Calculated properties

r2SCAN with spin–orbit coupling run on rubidium lithium molybdate (RbLiMoO4) (space group Cc), conduction electrons (remark: The electrons are so heavy that they may hop rather than move in bands, which the calculation assumes) finished: maximum power factor per unit relaxation time (PF/τ) at 300 K = 8.8 ×10¹⁰ W/(m K² s), maximum power factor per unit relaxation time (PF/τ) at 600 K = 7.9 ×10¹⁰ W/(m K² s), maximum power factor per unit relaxation time (PF/τ) at 900 K = 6.7 ×10¹⁰ W/(m K² s)
HSE06 with spin–orbit coupling run on ordered Hg0.5Cd0.5Se (space group P3m1), hole-type charge carriers finished: maximum power factor per unit relaxation time (PF/τ) at 300 K = 5.0 ×10¹⁰ W/(m K² s), maximum power factor per unit relaxation time (PF/τ) at 600 K = 15 ×10¹⁰ W/(m K² s), maximum power factor per unit relaxation time (PF/τ) at 900 K = 32 ×10¹⁰ W/(m K² s)
HSE06 with spin–orbit coupling run on ordered MgTe0.75S0.25 (space group Pmn21), conduction electrons finished: maximum power factor per unit relaxation time (PF/τ) at 300 K = 2.3 ×10¹⁰ W/(m K² s), maximum power factor per unit relaxation time (PF/τ) at 600 K = 12 ×10¹⁰ W/(m K² s), maximum power factor per unit relaxation time (PF/τ) at 900 K = 26 ×10¹⁰ W/(m K² s)
HSE06 with spin–orbit coupling run on sulphotsumoite (Bi3Te2S), hole-type charge carriers finished: maximum power factor per unit relaxation time (PF/τ) at 300 K = 8.3 ×10¹⁰ W/(m K² s), maximum power factor per unit relaxation time (PF/τ) at 600 K = 6.6 ×10¹⁰ W/(m K² s), maximum power factor per unit relaxation time (PF/τ) at 900 K = 4.3 ×10¹⁰ W/(m K² s)
r2SCAN with spin–orbit coupling run on ordered SnTe0.2S0.8 (space group C2/m), conduction electrons (remark: The undoped crystal's own electrons and holes change the coefficient by 10 μV/K or more up to 10¹⁹ per cm³ at 300 K, up to 10²⁰ at 600 K and up to 10²⁰ at 900 K, and the second set's often at heavier doping and lower temperature too. Those values, of which some even have their sign reversed, hang on the gap, and on giving electrons and holes the same relaxation time. r2SCAN can close a real gap. HSE06 gives these bands no gap) finished: (S²σ/τ)_max at T = 600 K subject to abs(S) ≥ 100 μV/K = 41 ×10¹⁰ W/(m K² s)
HSE06 with spin–orbit coupling run on Aurivillius-phase barium bismuth niobate, conduction electrons finished: maximum power factor per unit relaxation time (PF/τ) at 300 K = 11 ×10¹⁰ W/(m K² s), maximum power factor per unit relaxation time (PF/τ) at 600 K = 31 ×10¹⁰ W/(m K² s), maximum power factor per unit relaxation time (PF/τ) at 900 K = 49 ×10¹⁰ W/(m K² s)
HSE06 with spin–orbit coupling run on KAs4O6(N3) (space group P6/mmm), conduction electrons finished: maximum power factor per unit relaxation time (PF/τ) at 300 K = 5.0 ×10¹⁰ W/(m K² s)
HSE06 with spin–orbit coupling run on Cu4Mo5O17 (space group P-1), electrons (remark: The electrons are so heavy that they may hop rather than move in bands, which the calculation assumes) finished: maximum power factor per unit relaxation time (PF/τ) at 600 K = 5.9 ×10¹⁰ W/(m K² s), maximum power factor per unit relaxation time (PF/τ) at 900 K = 6.9 ×10¹⁰ W/(m K² s)
HSE06 with spin–orbit coupling run on strontium metavanadate (SrV2O6) (space group Pnma), hole-type charge carriers (remark: The holes are so heavy that they may hop rather than move in bands, which the calculation assumes) finished: maximum power factor per unit relaxation time (PF/τ) at 300 K = 11 ×10¹⁰ W/(m K² s)
HSE06 with spin–orbit coupling run on novgorodovaite (Ca2(C2O4)Cl2·2H2O), hole-type charge carriers finished: maximum power factor per unit relaxation time (PF/τ) at 300 K = 18 ×10¹⁰ W/(m K² s), maximum power factor per unit relaxation time (PF/τ) at 600 K = 19 ×10¹⁰ W/(m K² s), maximum power factor per unit relaxation time (PF/τ) at 900 K = 18 ×10¹⁰ W/(m K² s)
r2SCAN with spin–orbit coupling run on CsGa7 (space group R-3m), electrons (remark: The undoped crystal's own electrons and holes change the coefficient by 10 μV/K or more up to 10²¹ per cm³ at 300 K, up to 10²¹ at 600 K and up to 10²¹ at 900 K, and the second set's often at heavier doping and lower temperature too. Those values hang on the overlap, and on giving electrons and holes the same relaxation time. r2SCAN can close a real gap. HSE06 gives these bands no gap) finished: maximum power factor per unit relaxation time (PF/τ) at 900 K = 34 ×10¹⁰ W/(m K² s)
r2SCAN with spin–orbit coupling run on ordered BaTe0.2Se0.8 (space group Immm), hole-type charge carriers finished: (S²σ/τ)_max at T = 300 K subject to abs(S) ≥ 100 μV/K = 8.1 ×10¹⁰ W/(m K² s)